DFT results

At the GGA-PBEsol level, CsTlY2Se4 in P-6m2 shows a long-wavelength refractive index (mean over directions) of 2.646 and a birefringence (extraordinary less ordinary index) of -0.089.

According to r²SCAN, BaC2 in C2/m (on the lattice of CaC2) has a long-wavelength refractive index (mean over directions) of 2.306.

At the GGA-PBEsol level, Sc2InAlN4 in P2/m shows a long-wavelength refractive index (mean over directions) of 2.915.

At the GGA-PBEsol level, CsNaY2Se4 in P-6m2 shows a long-wavelength refractive index (mean over directions) of 2.458 and a birefringence (extraordinary less ordinary index) of -0.230.

At the GGA-PBEsol level, B3PAsSb in P3m1 shows a long-wavelength refractive index (mean over directions) of 3.214.

At the GGA-PBEsol level, CsAlC2O6 in R-3 shows a long-wavelength refractive index (mean over directions) of 1.641 and a birefringence (extraordinary less ordinary index) of -0.141.

According to GGA-PBEsol, Al2CS in I-42d has a long-wavelength refractive index (mean over directions) of 2.589.

According to GGA-PBEsol, Pb2HfZrO6 in P1 has a long-wavelength refractive index (mean over directions) of 2.470.

According to GGA-PBEsol, Sr2MgTe3 in P-3m1 has a long-wavelength refractive index (mean over directions) of 2.651 and a birefringence (extraordinary less ordinary index) of 0.010.

At the GGA-PBEsol level, SnGeSi2O8 in Cmm2 shows a long-wavelength refractive index (mean over directions) of 1.998.

At the GGA-PBEsol level, MgAl2Se4 in I-4 shows a long-wavelength refractive index (mean over directions) of 2.388 and a birefringence (extraordinary less ordinary index) of 0.037.

At the GGA-PBEsol level, MgAl2Te4 in P-42m shows a long-wavelength refractive index (mean over directions) of 2.728.